Calculated properties

Formula & Space group & Case & Theory & Remark & Result \\
\hline
ordered Ga0.6In0.4Sb & R3m & - & DFT (LDA) & doubtful & electronic density of states near the Fermi level (within about 0.2 eV) 0.028 states/eV per atom \\
TaW2N3 & P-62c & (10-10) surface, 13.0 Å film & DFT-PBE & - & electronic density of states near the Fermi level (within about 0.2 eV) 0.511 states/eV per atom \\
MoSi2-type Hf2Cu & I4/mmm & (001) surface, 16.5 Å film & DFT-PBEsol & - & electronic density of states near the Fermi level (within about 0.2 eV) 1.359 states/eV per atom \\
TiSnS4 & P2/m & - & DFT (r2SCAN) & - & electronic density of states near the Fermi level (within about 0.2 eV) 0.109 states/eV per atom \\
CoFe2Ni & P4/mmm & - & DFT-PBEsol & - & electronic density of states near the Fermi level (within about 0.2 eV) 1.171 states/eV per atom; average v_F 2.488 10⁵ m/s; near-E_F spin polarization -74.65 %; maximum local spin moment 2.714 Bohr magnetons \\
(010) CuLiNbZr surface & Pmm2 & thickness t = 19.5 Å & DFT (LDA) & - & electronic density of states near the Fermi level (within about 0.2 eV) 0.903 states/eV per atom \\
CdCoTe2 & R3m & - & DFT (LDA) & not the ground state & electronic density of states near the Fermi level (within about 0.2 eV) 0.831 states/eV per atom; average v_F 2.770 10⁵ m/s; near-E_F spin polarization -39.50 %; maximum local spin moment 1.619 Bohr magnetons \\
Cu2PS2Sc & I4/mmm & - & DFT-PBE & - & electronic density of states near the Fermi level (within about 0.2 eV) 0.750 states/eV per atom \\
(110) CsCl-type InPd surface & - & thickness t = 6.9 Å & DFT-PBEsol & - & electronic density of states near the Fermi level (within about 0.2 eV) 0.510 states/eV per atom \\
(0001) Au3Mg2 surface & P-3m1 & thickness t = 11.2 Å & DFT-PBEsol & doubtful & electronic density of states near the Fermi level (within about 0.2 eV) 0.380 states/eV per atom \\
EuGaAl2As & P3m1 & - & DFT-PBEsol & doubtful & electronic density of states near the Fermi level (within about 0.2 eV) 0.612 states/eV per atom; near-E_F spin polarization 59.24 % \\
1T-chromium ditelluride & - & 2D form, 2-layer & DFT (LDA) & - & electronic density of states near the Fermi level (within about 0.2 eV) 0.651 states/eV per atom; near-E_F spin polarization 49.34 %; maximum local spin moment 3.169 Bohr magnetons \\
hafnium ditelluride & P-3m1 & - & revPBE & - & electronic density of states near the Fermi level (within about 0.2 eV) 0.291 states/eV per atom; average v_F 5.017 10⁵ m/s \\
(11-20) AgAuCuSn surface & P3m1 & thickness t = 6.3 Å & DFT (r2SCAN) & doubtful: the k-mesh, or the interpolation on it, may be too coarse & electronic density of states near the Fermi level (within about 0.2 eV) 0.341 states/eV per atom \\
NiCuSe2S2 & P2/m & (110) surface, 11.6 Å film & DFT-PBE & - & electronic density of states near the Fermi level (within about 0.2 eV) 0.583 states/eV per atom \\
(111) Cu3Ni surface & Pm-3m & thickness t = 8.2 Å & WC & - & electronic density of states near the Fermi level (within about 0.2 eV) 0.508 states/eV per atom \\
(101) CuAl2-type NiTa2 surface & - & thickness t = 3.8 Å & DFT (r2SCAN) & - & electronic density of states near the Fermi level (within about 0.2 eV) 1.188 states/eV per atom \\
(100) silicon carbide surface & Ama2 & thickness t = 5.7 Å & optB86b-vdW & - & electronic density of states near the Fermi level (within about 0.2 eV) 0.345 states/eV per atom \\
MoW2 & Fmmm & - & DFT-PBE & - & electronic density of states near the Fermi level (within about 0.2 eV) 0.520 states/eV per atom; average v_F 7.202 10⁵ m/s \\
(11-20) alpha-molybdenum diboride surface & - & thickness t = 6.0 Å & vdW-DF-cx & - & electronic density of states near the Fermi level (within about 0.2 eV) 0.517 states/eV per atom \\
FeB-type HfSi & Pnma & (100) surface, 13.8 Å film & DFT-PBEsol & - & electronic density of states near the Fermi level (within about 0.2 eV) 0.438 states/eV per atom \\
(100) CoFe2Mn2 surface & C2/m & thickness t = 11.5 Å & RPBE & - & electronic density of states near the Fermi level (within about 0.2 eV) 1.138 states/eV per atom; near-E_F spin polarization 22.73 %; maximum local spin moment 3.346 Bohr magnetons \\
HfSe4V & C2/m & 2D form, 1L & DFT-PBE & - & electronic density of states near the Fermi level (within about 0.2 eV) 0.405 states/eV per atom; near-E_F spin polarization 77.14 %; maximum local spin moment 1.606 Bohr magnetons \\
alpha-tungsten disilicide & - & - & PW91 & - & electronic density of states near the Fermi level (within about 0.2 eV) 0.088 states/eV per atom \\
(001) Cu2Ti surface & Cmcm & thickness t = 6.5 Å & DFT-PBEsol & - & electronic density of states near the Fermi level (within about 0.2 eV) 0.911 states/eV per atom \\
(001) MnP-type platinum silicide surface & - & thickness t = 8.9 Å & rev-vdW-DF2 & - & electronic density of states near the Fermi level (within about 0.2 eV) 0.385 states/eV per atom \\
GaGeSbTe4 & R3m & - & rVV10 & doubtful & electronic density of states near the Fermi level (within about 0.2 eV) 0.663 states/eV per atom \\
(10-10) HfN3Zr2 surface & P-3m1 & thickness t = 11.2 Å & DFT-PBE & - & electronic density of states near the Fermi level (within about 0.2 eV) 0.374 states/eV per atom \\
titanium & - & (11-20)-cut slab, ca. 7 Å thick, outermost titanium exchanged for tantalum & DFT-PBE & - & electronic density of states near the Fermi level (within about 0.2 eV) 1.420 states/eV per atom \\
indium & - & (001)-cut slab, ca. 11 Å thick, outermost indium exchanged for aluminum & DFT-PBE & doubtful: the k-mesh, or the interpolation on it, may be too coarse & electronic density of states near the Fermi level (within about 0.2 eV) 0.604 states/eV per atom \\
iron & - & (001)-cut slab, ≈7-Å-thick layer & DFT-PBEsol & - & electronic density of states near the Fermi level (within about 0.2 eV) 1.121 states/eV per atom; near-E_F spin polarization -40.02 %; maximum local spin moment 2.940 Bohr magnetons \\
(110) AgCuPtZn surface & Pmm2 & thickness t = 4.5 Å & DFT-PBEsol & - & electronic density of states near the Fermi level (within about 0.2 eV) 0.387 states/eV per atom \\